Calculated properties

Crystal; Space group; Case; Functional; Mean density of states in a window of roughly ±0.4 eV centred on E_F [states/eV per atom]; Maximum local spin moment [Bohr magnetons]
Mn2FeAl3; P4/mmm; +2% biaxial strain in the (001) plane; SOGGA; 0.907; 2.093